DFT results

Ga₂TeSe₂ [No. 9], electrons | r²SCAN + SOC | Seebeck coefficient (1e+18 cm⁻³ doping, 300 K) -402 uV/K | Seebeck coefficient (1e+19 cm⁻³ doping, 300 K) -218 uV/K | Seebeck coefficient (1e+20 cm⁻³ doping, 300 K) -86 uV/K | Seebeck coefficient (1e+21 cm⁻³ doping, 300 K) -62 uV/K
rock-salt rubidium hydride, holes | HSE06 + SOC | Seebeck coefficient (1e+18 cm⁻³ doping, 300 K) 632 uV/K | Seebeck coefficient (1e+19 cm⁻³ doping, 300 K) 435 uV/K | Seebeck coefficient (1e+20 cm⁻³ doping, 300 K) 242 uV/K | Seebeck coefficient (1e+21 cm⁻³ doping, 300 K) 89 uV/K
C₂H₃KS₃ [No. 14], electrons | r²SCAN + SOC | Seebeck coefficient (1e+18 cm⁻³ doping, 300 K) -704 uV/K | Seebeck coefficient (1e+19 cm⁻³ doping, 300 K) -506 uV/K | Seebeck coefficient (1e+20 cm⁻³ doping, 300 K) -308 uV/K | Seebeck coefficient (1e+21 cm⁻³ doping, 300 K) -111 uV/K
Al₂SiSe [No. 122], electrons | HSE06 + SOC | Seebeck coefficient (1e+18 cm⁻³ doping, 300 K) -436 uV/K | Seebeck coefficient (1e+19 cm⁻³ doping, 300 K) -246 uV/K | Seebeck coefficient (1e+20 cm⁻³ doping, 300 K) -100 uV/K | Seebeck coefficient (1e+21 cm⁻³ doping, 300 K) -27 uV/K
Sr₃SeO₆ [No. 14], holes | r²SCAN + SOC (remark: The holes are so heavy that they may hop rather than move in bands, which the calculation assumes) | Seebeck coefficient (1e+18 cm⁻³ doping, 300 K) 780 uV/K | Seebeck coefficient (1e+19 cm⁻³ doping, 300 K) 582 uV/K | Seebeck coefficient (1e+20 cm⁻³ doping, 300 K) 384 uV/K | Seebeck coefficient (1e+21 cm⁻³ doping, 300 K) 191 uV/K
UO2F2 [R-3m], holes | HSE06 + SOC | Seebeck coefficient (1e+18 cm⁻³ doping, 300 K) 662 uV/K | Seebeck coefficient (1e+19 cm⁻³ doping, 300 K) 464 uV/K | Seebeck coefficient (1e+20 cm⁻³ doping, 300 K) 270 uV/K | Seebeck coefficient (1e+21 cm⁻³ doping, 300 K) 106 uV/K
indium(I) sulfide [No. 157], holes | HSE06 + SOC | Seebeck coefficient (1e+18 cm⁻³ doping, 300 K) 63 uV/K | Seebeck coefficient (1e+19 cm⁻³ doping, 300 K) 63 uV/K | Seebeck coefficient (1e+20 cm⁻³ doping, 300 K) 61 uV/K | Seebeck coefficient (1e+21 cm⁻³ doping, 300 K) 26 uV/K
Na2Cd3(P2O7)2 [P-1], electrons | HSE06 + SOC | Seebeck coefficient (1e+18 cm⁻³ doping, 300 K) -396 uV/K | Seebeck coefficient (1e+19 cm⁻³ doping, 300 K) -206 uV/K | Seebeck coefficient (1e+20 cm⁻³ doping, 300 K) -65 uV/K
silver tetrafluoroborate [No. 62], holes | r²SCAN + SOC (remark: The holes are so heavy that they may hop rather than move in bands, which the calculation assumes) | Seebeck coefficient (1e+18 cm⁻³ doping, 300 K) 832 uV/K | Seebeck coefficient (1e+19 cm⁻³ doping, 300 K) 634 uV/K | Seebeck coefficient (1e+20 cm⁻³ doping, 300 K) 435 uV/K | Seebeck coefficient (1e+21 cm⁻³ doping, 300 K) 237 uV/K
holmium arsenide [No. 225], holes | r²SCAN + SOC (remark: The undoped crystal's own electrons and holes change the coefficient by 10 μV/K or more up to 10²⁰ per cm³ at 300 K, up to 10²¹ at 600 K and up to 10²¹ at 900 K, and the second set's often at heavier doping and lower temperature too. Those values, of which some even have their sign reversed, hang on the overlap, and on giving electrons and holes the same relaxation time. r2SCAN can close a real gap. In the DFT code and without spin-orbit coupling, HSE06 gives these bands no gap) | Seebeck coefficient (1e+18 cm⁻³ doping, 300 K) -7 uV/K | Seebeck coefficient (1e+19 cm⁻³ doping, 300 K) -7 uV/K | Seebeck coefficient (1e+20 cm⁻³ doping, 300 K) -6 uV/K | Seebeck coefficient (1e+21 cm⁻³ doping, 300 K) 11 uV/K
Bi₄In₂S₉ [No. 165], electrons | r²SCAN + SOC (remark: The undoped crystal's own electrons and holes change the coefficient by 10 μV/K or more up to 10¹⁹ per cm³ at 900 K, and the second set's often at heavier doping and lower temperature too. Those values hang on the gap, and on giving electrons and holes the same relaxation time. r2SCAN usually makes a gap too narrow. HSE06 gives these bands a gap of 0.86 eV) | Seebeck coefficient (1e+18 cm⁻³ doping, 300 K) -378 uV/K | Seebeck coefficient (1e+19 cm⁻³ doping, 300 K) -189 uV/K | Seebeck coefficient (1e+20 cm⁻³ doping, 300 K) -59 uV/K | Seebeck coefficient (1e+21 cm⁻³ doping, 300 K) -41 uV/K
ZnBe₂Te₃ [No. 9], holes | HSE06 + SOC | Seebeck coefficient (1e+18 cm⁻³ doping, 300 K) 445 uV/K | Seebeck coefficient (1e+19 cm⁻³ doping, 300 K) 251 uV/K | Seebeck coefficient (1e+20 cm⁻³ doping, 300 K) 89 uV/K | Seebeck coefficient (1e+21 cm⁻³ doping, 300 K) 28 uV/K